Calculated properties

Within r2SCAN+rVV10, ThNa2Cs2Se4 [C2/m, monoclinic] is found to have a mean energy of the filled selenium 4p states measured from the valence band edge of -0.99 eV.
NpYTl2Se4 [P2/m, monoclinic] was studied in r2SCAN+rVV10, where its mean energy of the filled neptunium 5f states measured from the valence band edge equals -0.76 eV, its Se 4p orbital occupancy per atom equals 4.6 and its mean energy of the filled selenium 4p states measured from the valence band edge equals -3.02 eV.